First-principles data

DFT (r2SCAN) predicts that SrH2F4 [#70] has a principal EFG component Vzz at the Sr site of 1.71 ×10²¹ V/m², a (Vxx − Vyy)/Vzz at the Sr site of 0.08, an absolute value of eQV_zz/h at the strontium nucleus of 12.6 MHz, a highest Sr NQR frequency of 2.10 MHz, a principal EFG component Vzz at the H site of 0.87 ×10²¹ V/m² and a (Vxx − Vyy)/Vzz at the H site of 0.00.

r2SCAN+U gives FeMgLa2O6 [#12] an electron effective mass of 33.00 mₑ.

DFT (r2SCAN) gives Zn2CuRh3Mg3 [#189] a mean Mg Bader volume of 5.3 Å^3, a mean Rh Bader volume of 22.5 Å^3, a mean Cu Bader volume of 17.8 Å^3 and a mean Zn Bader volume of 14.2 Å^3.

DFT (r2SCAN) gives Pt2Ni12Ge7 [#174] a theoretical band gap Eg of 0.00 eV.